Computed values

ordered Sn0.5Ge0.5Te in R-3m
functional: HSE06 with spin–orbit coupling
thermopower S (undoped, T = 300 K): 110 μV/K
thermopower S (undoped, T = 600 K): 91 μV/K
thermopower S (undoped, T = 900 K): 53 μV/K